Q: What does DFT (PBEsol) give for rhombohedral V3Cr3Au2 (R-3) (m/n superlattice, m = 2, n = 2)?
A: The cell volume per atom is 13.3 A^3/atom.

Task: estimate the DFT (PBEsol) result for trigonal Cs3RbK2BiAs (P3m1) (m/n superlattice, m = 1, n = 1).
Answer: cell volume per atom 46.2 A^3/atom

Task: estimate the MACE-MPA-0 (machine-learned potential) result for tetragonal LaRuIrAsSi (P4mm) (m/n superlattice, m = 1, n = 1).
Answer: cell volume per atom 18.3 A^3/atom

Task: estimate the PBEsol+D3(BJ) result for orthorhombic Al2SbAs (Cmmm) (m/n superlattice, m = 3, n = 3).
Answer: cell volume per atom 26.4 A^3/atom

Q: What does DFT (PBEsol) give for orthorhombic BaMgPb (Pnma)?
A: The cell volume per atom is 32.3 A^3/atom.

Task: estimate the MACE-MPA-0 (machine-learned potential) result for trigonal TiNbCoNiCu2 (P-3m1) (m/n superlattice, m = 2, n = 2).
Answer: cell volume per atom 13.2 A^3/atom

Task: estimate the DFT (r2SCAN) result for monoclinic Ba4Cu3Ag3 (P21/m) (m/n superlattice, m = 2, n = 2).
Answer: cell volume per atom 31.3 A^3/atom

Q: What does DFT (PBEsol) give for MgPt2Si2 (Cmcm)?
A: The cell volume per atom is 16.3 A^3/atom.

Q: What does rVV10 give for monoclinic ZrSnS2TeSe (Pm) (m/n superlattice, m = 2, n = 2)?
A: The cell volume per atom is 27.1 A^3/atom.

Task: estimate the PET-OMat-S (machine-learned potential) result for TaTiSi4 (F222) (1 + 1 superlattice).
Answer: cell volume per atom 14.5 A^3/atom

Task: estimate the PET-OMat-S (machine-learned potential) result for Hf2Ti2Fe3Ir (P4mm) (2 + 2 superlattice).
Answer: cell volume per atom 14.8 A^3/atom

Q: What does DFT (PBEsol) give for monoclinic LaCN2Br (P21/m)?
A: The cell volume per atom is 16.4 A^3/atom.